Calculated properties

With PBEsol, we obtain for a neutral Sc vacancy in ScIr2NiB (space group P4/mmm) (30-atom cell) (remark: doubtful: the average over energy may be far from the value at the Fermi level itself, and can even change the other way) a DOS within ~0.4 eV of E_F of 0.551 states/eV per atom.
Calculations on TiTa2NbC4 (space group P4/mmm) with r2SCAN+SOC yield a DOS within ~0.4 eV of E_F of 0.308 states/eV per atom.
Calculations on tetragonal FeSrBa2O6 (space group #87) with r2SCAN (remark: doubtful) yield a DOS within ~0.4 eV of E_F of 0.398 states/eV per atom, a degree of spin polarisation around E_F of -87.78 % and a maximum spin magnetic moment on a single atom of 2.428 μ_B.
With r2SCAN, we obtain for a neutral Ni vacancy (6-fold site) in hexagonal AlNiHf (space group #189) (27-atom cell) a DOS within ~0.4 eV of E_F of 0.467 states/eV per atom.
Calculations on tetragonal Pt3ZrMg2 (space group #123) with HSEsol yield a DOS within ~0.4 eV of E_F of 0.394 states/eV per atom.
Calculations on MgSc2Au4Al (space group R-3m) with r2SCAN yield a DOS within ~0.4 eV of E_F of 0.431 states/eV per atom.
Calculations on tetragonal Zn6AuPd3Ni2 (space group #107) with LDA (remark: doubtful) yield a DOS within ~0.4 eV of E_F of 0.293 states/eV per atom.
Calculations on Fe substituting for Cu in TiNiCuZn (space group F-43m) (1 in 8) with MVS yield a DOS within ~0.4 eV of E_F of 0.652 states/eV per atom.
Calculations on orthorhombic CdHf5Si4 (space group #74) (far pair) with HSE06 yield a DOS within ~0.4 eV of E_F of 0.406 states/eV per atom.
Calculations on In at the Mo position in Cr3Si-type trimolybdenum silicide (1 in 24) with HSE06 yield a DOS within ~0.4 eV of E_F of 0.404 states/eV per atom.
With PBEsol, we obtain for neutral antisite Cu on the As sublattice in rhombohedral CuGeAsSe (space group #160) (28-atom cell) a DOS within ~0.4 eV of E_F of 0.251 states/eV per atom.
Calculations on Hg substituting for In (site 3 of 3) in Au4In5Sn3 (space group I-42m) (10% Hg) with WC yield a DOS within ~0.4 eV of E_F of 0.344 states/eV per atom.
With HSE06, we obtain for Pt substituting for Ir in SrRu2IrGa4 (space group R-3m) (1 in 4) a DOS within ~0.4 eV of E_F of 0.386 states/eV per atom.
Calculations on Ga at the Zn position (next to 6 Ag and 2 Au) in orthorhombic Zn6Ag5Au (space group #65) (1 in 18) with SG4 yield a DOS within ~0.4 eV of E_F of 0.241 states/eV per atom.
With vdW-DF-cx, we obtain for monoclinic ZrHfSe2Te2 (space group #8) a DOS within ~0.4 eV of E_F of 0.250 states/eV per atom.
With r2SCAN+D3(BJ), we obtain for S at the N position in cubic Zn3Ti3N (space group #227) (1 in 4) a DOS within ~0.4 eV of E_F of 0.655 states/eV per atom.